GFN1-xTB (tight binding) run on MoS2, atomically thin sheet, -2.4% in-plane biaxial strain finished: strain energy per atom = 12.63 meV atom⁻¹, mean in-plane 2D stress (positive = tensile) = -2.844 N/m
DFT-PBEsol run on ordered Al0.5In0.5GaO3 [P-3m1], -0.5% equibiaxial strain in (0001) finished: strain energy per atom = 0.732 meV atom⁻¹, mean in-plane normal stress in the tension-positive convention = -1.975 GPa
PET-OMat-S (machine-learned potential) run on ordered Si0.5Ge2.5N4 [Pm], under uniaxial strain of +1.5% in the [001] direction finished: strain energy per atom = 1.915 meV atom⁻¹, uniaxial stress (+ tensile, − compressive) = 3.354 GPa
PET-OMat-S (machine-learned potential) run on IrMoO5 [Amm2], +1.6% biaxial strain in the (001) plane finished: strain energy per atom = 9.983 meV atom⁻¹, mean in-plane normal stress in the tension-positive convention = 7.256 GPa
rVV10 run on ordered MoSe0.75Te1.25 [Pm], +3% axial strain along [010] at fixed cross-section finished: strain energy per atom = 7.260 meV atom⁻¹, uniaxial stress (+ tensile, − compressive) = 3.002 GPa
DFT-r2SCAN run on CsW3Cl9 [P-3], +1.6% equibiaxial strain in (0001) finished: strain energy per atom = 0.454 meV atom⁻¹, mean in-plane normal stress in the tension-positive convention = 0.304 GPa
DFT-PBEsol run on ordered CoGe0.5Si0.5 [P21], +1% equibiaxial strain in (001) finished: strain energy per atom = 2.337 meV atom⁻¹, mean in-plane normal stress in the tension-positive convention = 3.451 GPa
PET-OMat-S+D3(BJ) (machine-learned potential) run on kesterite Cu2ZnSnSe4, +1% equibiaxial strain in (001) finished: strain energy per atom = 0.860 meV atom⁻¹, mean in-plane normal stress in the tension-positive convention = 0.599 GPa
MACE-MPA-0 (machine-learned potential) run on ordered In0.5Ga0.5Se0.5Te0.5 [Ima2], (001) biaxial strain, ε∥ = +1.5%, ε⊥ = 0 finished: strain energy per atom = 2.518 meV atom⁻¹, mean in-plane normal stress in the tension-positive convention = 0.870 GPa
SevenNet-0 (machine-learned potential) run on Ta2O5 [Pmmn], +1.2% equibiaxial strain in (001) finished: strain energy per atom = 6.535 meV atom⁻¹, mean in-plane normal stress in the tension-positive convention = 6.007 GPa
EAM (force field) run on B2 NiAl [Pm-3m], under uniaxial strain of -1.6% in the [001] direction finished: strain energy per atom = 0.731 meV atom⁻¹, uniaxial stress (+ tensile, − compressive) = -1.376 GPa
DFT (LDA) run on Li2CuO2 [C2/c], under uniaxial strain of -0.5% in the [100] direction finished: strain energy per atom = 0.154 meV atom⁻¹
MACE-MPA-0 (machine-learned potential) run on TiVO4 [P21/c], +1.5% equibiaxial strain in (001) finished: strain energy per atom = 4.335 meV atom⁻¹, mean in-plane normal stress in the tension-positive convention = 4.048 GPa
MACE-MPA-0 (machine-learned potential) run on Hf4CoIr3Sb4 [P-43m], -3% uniaxial strain along [111] finished: strain energy per atom = 10.13 meV atom⁻¹, uniaxial stress (+ tensile, − compressive) = -5.277 GPa
PET-OMat-S (machine-learned potential) run on CuCo2AlO4 [C2/m], -2% biaxial strain in the (001) plane finished: strain energy per atom = 9.094 meV atom⁻¹, mean in-plane normal stress in the tension-positive convention = -7.054 GPa
DFT (LDA) run on InGa5As5Sb [P3m1], +2.4% equibiaxial strain in (0001) finished: strain energy per atom = 11.42 meV atom⁻¹, mean in-plane normal stress in the tension-positive convention = 3.185 GPa
PET-OMAD-S (machine-learned potential) run on luzonite-type In0.75Ga0.25As [P-43m], under uniaxial strain of -1.5% in the [110] direction finished: strain energy per atom = 1.427 meV atom⁻¹, uniaxial stress (+ tensile, − compressive) = -1.123 GPa
Stillinger-Weber (force field) run on ordered Cd0.5Zn0.5S0.5Se0.5 [P3m1], +3.6% axial strain along [0001] at fixed cross-section finished: strain energy per atom = 11.58 meV atom⁻¹, uniaxial stress (+ tensile, − compressive) = 4.282 GPa
DFT-PBE run on Ba2LaTaO6 [R-3], under uniaxial strain of -2.25% in the [0001] direction finished: strain energy per atom = 3.581 meV atom⁻¹, uniaxial stress (+ tensile, − compressive) = -3.005 GPa
DFT-PBEsol run on ZnSiO3 [Cm], under uniaxial strain of -2% in the [001] direction finished: strain energy per atom = 1.002 meV atom⁻¹, uniaxial stress (+ tensile, − compressive) = -1.393 GPa
DFT-r2SCAN run on TaMo [R-3m], +3% biaxial strain in the (0001) plane (remark: doubtful) finished: strain energy per atom = 29.00 meV atom⁻¹
DFT-r2SCAN run on NaMgAs [P4/nmm], -1.5% axial strain along [100] at fixed cross-section finished: strain energy per atom = 1.388 meV atom⁻¹, uniaxial stress (+ tensile, − compressive) = -1.316 GPa
bond-order (force field) run on zinc-blende GaAs [F-43m], -1.2% equibiaxial strain in (110) finished: strain energy per atom = 3.060 meV atom⁻¹, mean in-plane normal stress in the tension-positive convention = -1.815 GPa
PET-OMat-S (machine-learned potential) run on Pt2STe, sheet, -1% uniaxial strain along a shortest lattice vector finished: strain energy per atom = 0.405 meV atom⁻¹, σ2D (uniaxial, tensile positive) = -0.484 N/m
r2SCAN+D4 run on SbBr3 [C2/m], -2.4% uniaxial strain along [100], other dimensions held finished: strain energy per atom = 1.934 meV atom⁻¹, uniaxial stress (+ tensile, − compressive) = -0.659 GPa
GFN1-xTB (tight binding) run on ordered In0.2Ga0.6Al0.2P [R3m], +0.75% equibiaxial strain in (0001) finished: strain energy per atom = 1.152 meV atom⁻¹, mean in-plane normal stress in the tension-positive convention = 1.061 GPa
DFT-PBEsol run on SnSi6Ge7 [C2], (100) biaxial strain, ε∥ = +1%, ε⊥ = 0 finished: strain energy per atom = 2.466 meV atom⁻¹, mean in-plane normal stress in the tension-positive convention = 1.747 GPa
Tersoff (force field) run on orthorhombic tridymite (SiO2) [C2221], under uniaxial strain of -1% in the [001] direction finished: strain energy per atom = 0.241 meV atom⁻¹, uniaxial stress (+ tensile, − compressive) = -0.461 GPa
DFT (LDA) run on MgSn2O3, sheet, +4% uniaxial strain along a shortest lattice vector, other dimensions held finished: strain energy per atom = 13.96 meV atom⁻¹, σ2D (uniaxial, tensile positive) = 3.158 N/m
PET-OMat-S (machine-learned potential) run on ZrCS [C2/m], (001) biaxial strain, ε∥ = +2%, ε⊥ = 0 finished: strain energy per atom = 10.19 meV atom⁻¹, mean in-plane normal stress in the tension-positive convention = 5.095 GPa
PET-OMAD-S (machine-learned potential) run on MoReS4, sheet, +1% uniaxial strain in its plane, at right angles to a shortest lattice vector, other dimensions held finished: strain energy per atom = 0.927 meV atom⁻¹, σ2D (uniaxial, tensile positive) = 1.045 N/m
PET-OMat-S (machine-learned potential) run on MnFeCo4Ni2 [P3m1], +2% biaxial strain in the (0001) plane finished: strain energy per atom = 10.22 meV atom⁻¹, mean in-plane normal stress in the tension-positive convention = 7.065 GPa